Computed values

According to PBEsol, monoclinic Ca2MgMoO6 (P21/c) has a calculated density of 4.32 g cm⁻³ and a ΔE vs. competing phases of -4 meV per atom. At the r²SCAN level, triclinic Cd5Zn7Se8S4 (P1) shows a calculated density of 5.13 g cm⁻³, a ΔE vs. competing phases of 24 meV per atom and an energy of cohesion of 2.82 eV/atom. At the r²SCAN level, Zr2SiAsSe2 (Pmmm) shows a calculated density of 5.99 g cm⁻³, a ΔE vs. competing phases of 182 meV per atom, an energy of cohesion of 5.05 eV/atom and a D(EF) of 0.34 per eV per atom. According to r²SCAN, TiNiSi-type NbOsSi has a calculated density of 11.55 g cm⁻³, a ΔE vs. competing phases of -138 meV per atom, an energy of cohesion of 7.04 eV/atom and a D(EF) of 0.64 per eV per atom.